W2O2ClF5 in C2/m by rVV10 → bulk modulus 53 GPa
RbSrMgIn in No. 216 by PBEsol → bulk modulus 17 GPa